1. KMnP₄O₁₂ (C2/m, #12): HSE06 calculated direct band gap 3.62 eV
2. LiGa(NH₂)₄ (P2₁, #4): HSE06 calculated direct band gap 4.60 eV, calculated E_g (with SOC) 4.60 eV
3. K₆CdF₈ (Fm3̄m, #225): HSE06 calculated direct band gap 6.84 eV, calculated E_g (with SOC) 6.80 eV
4. Pb2As2O5 (P21/c): HSE06 calculated direct band gap 4.00 eV, calculated E_g (with SOC) 3.71 eV, calculated lowest direct bandgap including spin-orbit interaction 3.74 eV
5. CrGeSe3 (R-3): HSE06 calculated direct band gap 1.92 eV
6. BaGeSe2 (Pmc21): HSE06 calculated direct band gap 1.37 eV, calculated E_g (with SOC) 1.25 eV
7. KNa2BaFeTi3Si4O18 (P1): HSE06 calculated direct band gap 3.98 eV
8. Cs₂LaGdS₄ (P3̄m1, #164): HSE06 calculated direct band gap 3.19 eV
9. Zr2Ir2BiAs (Pm): HSE06 calculated direct band gap 0.84 eV, calculated E_g (with SOC) 0.66 eV, calculated lowest direct bandgap including spin-orbit interaction 0.66 eV
10. Ca₂FeMoO₆ (C2/m, #12): HSE06 calculated direct band gap 1.16 eV
11. CuIn₂F₈ (C2/m, #12): HSE06 calculated direct band gap 4.73 eV
12. C₁₇H₁₈O₃S (P1̄, #2): HSE06 calculated direct band gap 4.51 eV, calculated E_g (with SOC) 4.51 eV
13. Li₂SrCu₂N₂ (I4₁/amd, #141): r²SCAN calculated direct band gap 0.29 eV
14. Cs₂TeAt₆ (Fm3̄m, #225): HSE06 calculated direct band gap 1.49 eV, calculated E_g (with SOC) 0.53 eV, calculated lowest direct bandgap including spin-orbit interaction 0.85 eV
15. BaGa2O3S (Imm2): GW (G0W0 from r2SCAN) calculated direct band gap 5.22 eV, Z factor at the valence band edge 0.79, quasiparticle weight at the conduction band minimum 0.83, calculated E_g (with SOC) 5.16 eV, calculated lowest direct bandgap including spin-orbit interaction 5.21 eV
16. CsRbGeTe2Se (C2/m): r2SCAN+rVV10 calculated direct band gap 1.33 eV, calculated E_g (with SOC) 1.19 eV